the aqueous conversion of [Hg(NH3)(OH)(H2O)2]⁺ (distorted seesaw, singlet) to [Hg(NH3)(OH)]⁺ (linear, singlet), balanced by liquid water | r2SCAN-D4/SMD//B3LYP-D4 with no outer waters (remark: not checked against measurements) | standard Gibbs energy difference (products − reactants) at 25 °C: -4.2 kJ mol⁻¹
aqueous conversion of [Ta(SO4)(OH)3(H2O)2] (distorted octahedral, singlet, ligand bound by 1 sulfuryl O) to [Ta(SO4)(OH)3(H2O)] (octahedral, singlet, ligand bound by 2 sulfuryl O), balanced by liquid water; ligand, in any protonation state: sulfate | LC-ωPBE-D3(BJ)/SMD//B3LYP-D4 with no outer waters (remark: not checked against measurements) | standard Gibbs energy difference (products − reactants) at 25 °C: 4.7 kJ mol⁻¹